NaBiWTeO₈ (space group I4̄) / DFT (r2SCAN) / density-of-states mass of conduction electrons: 6.9 mₑ / 300 K effective density of conduction-band states N_C: 4.5e+20 cm⁻³ / spacing of the two lowest CBs: 1.00 eV / effective mass of holes: 5.3 mₑ / valence band DOS mass: 13 mₑ / effective DOS N_v (T = 300 K): 1.2e+21 cm⁻³
C₁₀H₈CoN₈O₂ (space group P1̄) / r²SCAN+rVV10 / density-of-states mass of conduction electrons: 3.6 mₑ / 300 K effective density of conduction-band states N_C: 1.7e+20 cm⁻³ / spacing of the two lowest conduction bands in the spin channel of the CBM: 0.04 eV / effective mass of holes: 5.2 mₑ / valence band DOS mass: 5.1 mₑ / effective DOS N_v (T = 300 K): 2.9e+20 cm⁻³